Computed values

We ran GGA-PBEsol on Ga3Al3P5As in P3m1 (remark: without LO-TO splitting) and found that its highest zone-center phonon frequency is 461 cm-1.